r2SCAN meta-GGA gives Al3Nb (I4/mmm) (TiAl3-type (D022) structure, pulled in tension along [100] under a constant hydrostatic tension of 2 GPa, other stresses allowed to relax, stress and strain zeroed at the hydrostatic state) an interatomic distance of the most elongated Nb-Al neighbor pair at 0% strain in tension of 2.889 Å, an interatomic distance of the most elongated Nb-Al neighbor pair at 1% strain in tension of 2.902 Å, an interatomic distance of the most elongated Nb-Al neighbor pair at 2.5% strain in tension of 2.922 Å, an interatomic distance of the most elongated Nb-Al neighbor pair at 5% strain in tension of 2.956 Å, an interatomic distance of the most elongated Nb-Al neighbor pair at 7.5% strain in tension of 2.993 Å and an interatomic distance of the most elongated Nb-Al neighbor pair at 10% strain in tension of 3.031 Å.